With DFT (r2SCAN), we obtain for K2ScSbS4 [P2/m] a volume per atom of 24.5 Å³/atom.
Calculations on carbon [Fd-3m] (+1.5% shear deformation between [110] and [001]) with hybrid DFT (HSE06) yield a calculated minimum direct energy gap of 6.782 eV. In experiments on unstrained C (diamond, Fd-3m), the smallest direct gap is 7.12 eV (onset of direct absorption, natural diamond, optical absorption).